First-principles data

The (100) facet of NbMo (space group Cmmm) (4.8 Å thin film) was studied in PET-MAD-S 1.6 (machine-learned potential), where its surface energy σ equals 2.95 J/m². The (110) surface of AlN (space group F-43m) (12.4 Å film) was studied in PBE, where its surface energy σ equals 2.22 J/m². The (001) facet of KNaTe (space group Pnma) (18.8 Å thin film) was studied in PBE, where its surface energy σ equals 0.27 J/m². The (111) facet of face-centered cubic Rh (6.6 Å thin film) was studied in PBEsol, where its surface energy σ equals 2.38 J/m².